First-principles data

Task: estimate the MACE-MPA-0 (machine-learned potential) result for MgHgH3F (space group Amm2).
Answer: volume per atom 12.6 Å^3/atom

Task: estimate the r2SCAN result for orthorhombic ordered SnZr₀.₅Ti₀.₅O₃ (space group #25).
Answer: ΔE_f -2.56 eV atom⁻¹

Task: estimate the PBE+D3(BJ) result for trigonal ordered In₀.₇₅Ga₀.₂₅S (space group #156) (at the lattice parameters of In₃GaSe₄).
Answer: directionally averaged hole effective mass (harmonic mean) 0.477 m_e

Q: What does PBEsol give for orthorhombic B₃Sb₂As (space group #44) (-0.75% (001) biaxial strain)?
A: The directionally averaged hole effective mass (harmonic mean) is 0.215 m_e, the E_strained − E_unstrained is 1.431 meV atom⁻¹ and the mean in-plane stress (negative in compression) is -1.847 GPa.

Task: estimate the r²SCAN+rVV10 result for In6Al2P7As (space group P3m1).
Answer: directionally averaged hole effective mass (harmonic mean) 0.264 m_e

Task: estimate the MACE-MPA-0 (machine-learned potential) result for cubic NiCu (space group #221).
Answer: ΔE relative to the CuPt-type structure 75.81 meV atom⁻¹

Task: estimate the PET-OMAD-S (machine-learned potential) result for triclinic Te₄Se₅ (space group #1) (P1 atomic arrangement with 89% mixed pairs).
Answer: ΔE_f -0.01 eV atom⁻¹

Q: What does PBEsol give for tetragonal YAl₇N₈ (space group #123) (pressurized to 3 GPa)?
A: The volume per atom is 9.2 Å^3/atom.